DFT results

Formula; System; Method; Remark; Calculated Eg of the thin slab before reaction, surface states included [eV]; E_HOMO − E_vac of the slab before reaction [eV]; Vacuum-aligned LUMO level of the starting slab [eV]; Calculated electronic band gap of the thin slab in the transition structure, with surface states included [eV]; Calculated Eg of the thin slab with adsorbed products, surface states included [eV]
fluorine-passivated Si(100)-2×1 surface with one fluorine atom on each dimer atom; "etch step F2(g) → F (on a further Si and a further Si) + F (on the site's neighbour Si), with the surface's Si-Si parted (the first reaction of F2 near the C-Si back bond of (*Si)2(*SiF)CF; C in place of the reacting Si atom), in-plane cell area of 1.18 nm²"; HSE06-D3(BJ)//r2SCAN+rVV10; its k-points omit Γ, so the gap may be too wide; 1.84; -7.14; -5.30; 1.56; 1.73